DFT results

## Y3ScS6 (Cm)
DFT-LDA results
remark: doubtful: it includes the strain energy of another functional's geometry
energy of mixing from Sc2S3 and Y2S3 in the P-3m1 structure: 12.57 meV/atom